Within SevenNet-0 (machine-learned potential), CsKH<sub>6</sub>PbO<sub>6</sub> (R3) is found to have a min. optical phonon freq. at Γ (imag. as negative) of 54.68 cm⁻¹.